DFT results

1. Sc5Si2Sb (Fmmm), neutral Sb vacancy, 32-atom cell: DFT (PBEsol) average DOS within approximately ±0.4 eV of the Fermi level 1.270 states/eV per atom
2. HfNb3O6 (R-3), La substituting for Hf, 1 in 4: DFT (PBEsol) (remark: doubtful) total spin moment m$_{s}$ of the cell 0.453 Bohr magnetons, largest local spin magnetic moment μ$_{spin}$ 0.026 Bohr magnetons
3. orthorhombic Al$_{5}$AsTe$_{2}$Se$_{2}$ (Immm): DFT (PBEsol) average DOS within approximately ±0.4 eV of the Fermi level 0.334 states/eV per atom, VRH shear modulus G 26.95 GPa, Young's modulus (Voigt–Reuss–Hill average) 70.99 GPa, maximum phonon frequency at Γ (simulation cell) 274.4 cm⁻¹, isotropic Poisson ratio (VRH) 0.317, v$_{L}$ (polycrystal) 4.540 km s⁻¹
4. tetragonal Rh$_{6}$CoNiAl$_{8}$ (I4/mmm): SCAN (remark: doubtful) index of refraction n for 589 nm light 2.862
5. orthorhombic Ti$_{2}$Ni$_{3}$ (Cmcm), Pt substituting for Ni (Pt$_{Ni}$) (next to 7 Ni and 5 Ti), 8.33% Pt doping: DFT (r2SCAN) a-axis lattice constant 13.36 Å, b lattice parameter 4.466 Å, c lattice constant 4.325 Å, ⟨d$_{NN}$⟩ (dopant site, 12-fold coordination) 2.661 Å, relative variation of the volume per atom 2.281 %
6. orthorhombic Ag$_{2}$SnSe$_{2}$Te (Cmc2$_{1}$): hybrid DFT (HSE06) a-axis lattice constant 12.95 Å, b lattice parameter 7.648 Å, c lattice constant 7.280 Å, crystal density 5.713 g/cm^3, nearest-neighbor distance averaged over all atoms 2.609 Å, shortest interatomic distance 2.511 Å
7. Mg3CdSn2O8 (Imm2), neutral Cd-on-Mg antisite (6-fold site), 28-atom cell, from the pure elements: MACE-MPA-0 (machine-learned potential) formation enthalpy 3.8 eV
8. cubic TiTaNbIr (F$\bar{4}$3m), neutral Nb-on-Ta antisite defect (Nb$_{Ta}$), simulation box of 32 atoms: r2SCAN+SOC average DOS within approximately ±0.4 eV of the Fermi level 0.772 states/eV per atom
9. SrAgIn (P-62m): PET-OMAD-S (machine-learned potential) mean atomic volume 26 Å³ per atom
10. cubic V$_{6}$IrNi (Pm$\bar{3}$), Ru substituting for Ir (Ru$_{Ir}$), substituted fraction x = 1/4: DFT (PBEsol) substitution energy E$_{sub}$ 0.9 eV
11. monoclinic TaWS$_{3}$Se (Pm): MACE-MPA-0 (machine-learned potential) (remark: doubtful: it includes the strain energy of another functional's geometry) formation energy from the elements -0.9 eV/atom
12. monoclinic Ba$_{2}$SiSeS$_{4}$ (Cm): DFT (r2SCAN) formation energy from the elements -1.5 eV/atom
13. orthorhombic Ga$_{3}$Al$_{4}$As$_{7}$ (Imm2), Sn substituting for As (Sn$_{As}$) (site 2 of 4), substituted fraction x = 1/14: AM05 calculated largest energy gap near the Fermi level 0.508 eV, calculated energy gap between occupied and unoccupied states 0.000 eV
14. tetragonal Ni$_{2}$GaSi (P4/mmm), (110) facet, 5.9 Å thin film: hybrid DFT (HSE06) calculated band gap 0.0 eV
15. tetragonal Pt$_{2}$AgZn$_{2}$ (P4/mbm): DFT (PBEsol) average DOS within approximately ±0.2 eV of the Fermi level 0.268 states/eV per atom
16. monoclinic Ag$_{4}$SiGeS$_{6}$ (P2$_{1}$): DFT (PBEsol) (remark: doubtful: the cell and its end members may not have kept one structure) energy relative to the composition-weighted average of Ag$_{2}$SiS$_{3}$ and Ag$_{2}$GeS$_{3}$ in their P21/c forms 1.104 meV atom⁻¹